According to AM05, NiAu4Ag (space group P4/mmm) has a density of states within about 0.2 eV of the Fermi level of 0.481 states/eV per atom.